Computed values

Formula  Space group  System  Theory  EA [eV]
Br5Cs2Ni  I4mm  (100) slab, slab thickness = 11.3 Å  r2SCAN+rVV10  5.7